DFT results

Calculations on Sc4TiCd5 (space group P4/mmm) with rev-vdW-DF2 (remark: doubtful: it includes the strain energy of another functional's geometry) yield an enthalpy of formation of -0.23 eV atom⁻¹. Calculations on Ge1 Ir1 Ti1 (space group P-62m) with HSE yield an enthalpy of formation of -0.85 eV atom⁻¹. Calculations on Ag1 Au1 Cd4 Zr2 (space group Amm2) with HSE yield an enthalpy of formation of -0.17 eV atom⁻¹. Calculations on Co3Au3Sn2 (space group P-4m2) with r²SCAN (remark: doubtful) yield an enthalpy of formation of 0.18 eV atom⁻¹. With LDA, we obtain for Ca2 Cd3 La1 Pd1 Pt2 (space group Amm2) (remark: doubtful: it includes the strain energy of another functional's geometry) an enthalpy of formation of -0.74 eV atom⁻¹. With HSE, we obtain for Sc2Hf3N4 (space group P-3m1) an enthalpy of formation of -1.79 eV atom⁻¹. With GGA-PBEsol, we obtain for Mo1 S6 Sr3 (space group C2/m) an enthalpy of formation of -1.28 eV atom⁻¹. Calculations on Mn4PdPtNi4 (space group P4/m) with LDA yield an enthalpy of formation of 0.04 eV atom⁻¹. Calculations on Ag2 As4 Sr3 Zn2 (space group P-3m1) with PET-OMAD-S (machine-learned potential) yield an enthalpy of formation of -0.71 eV atom⁻¹. Calculations on Ce1 Sn1 (space group I41/amd) with MACE-MPA-0 (machine-learned potential) yield an enthalpy of formation of -0.57 eV atom⁻¹. Calculations on Ag1 La3 Mg3 Pt2 (space group P-62m) with GGA-PBEsol yield an enthalpy of formation of -0.68 eV atom⁻¹. Calculations on Al3 Co8 Mg4 Si1 (space group Pm-3m) with GGA-PBEsol yield an enthalpy of formation of -0.24 eV atom⁻¹. With r²SCAN+rVV10, we obtain for HfZr3S4Se4 (space group P3m1) (remark: doubtful: it includes the strain energy of another functional's geometry) an enthalpy of formation of -1.72 eV atom⁻¹. Calculations on Ta1 W3 (space group Immm) with PET-OMAD-S (machine-learned potential) yield an enthalpy of formation of -0.07 eV atom⁻¹. Calculations on Au2 Bi1 In1 (space group Pmmm) with optPBE-vdW yield an enthalpy of formation of -0.10 eV atom⁻¹. Calculations on Y3Ni3Sn (space group Cmcm) with MACE-MPA-0 (machine-learned potential) yield an enthalpy of formation of -0.53 eV atom⁻¹. With WC, we obtain for Au2 Cd1 S4 Si1 (space group Pmn21) (remark: doubtful: it includes the strain energy of another functional's geometry) an enthalpy of formation of -0.31 eV atom⁻¹. With GGA-PBEsol, we obtain for Hf1 N2 Pb1 (space group P4/nmm) an enthalpy of formation of -0.84 eV atom⁻¹. Calculations on Ga1 In5 Mg4 (space group P4/mmm) with r²SCAN yield an enthalpy of formation of -0.09 eV atom⁻¹. With LDA, we obtain for Ru7 Ta1 (space group Fm-3m) (remark: doubtful: it includes the strain energy of another functional's geometry) an enthalpy of formation of -0.01 eV atom⁻¹. Calculations on Cu3 Li4 (space group I4/mmm) with r²SCAN yield an enthalpy of formation of 0.04 eV atom⁻¹. With r²SCAN, we obtain for SrNiTeO6 (space group P312) an enthalpy of formation of -1.70 eV atom⁻¹. Calculations on Pb2TiO3F2 (space group P4/nmm) with GGA-PBEsol yield an enthalpy of formation of -2.38 eV atom⁻¹. With PET-OMat-S (machine-learned potential), we obtain for Ca2LaPt2PdPb3 (space group Amm2) an enthalpy of formation of -0.75 eV atom⁻¹.